Simulation summary

compound	case	theory	remark	distance from Mo to its nearest neighbor [angstrom]
an extra Mo atom in amorphous MgAl2O4	charge +2, mean over cells' lowest sites	DFT (r2SCAN)	this method missed its lab check; a learned potential made the glass	2.09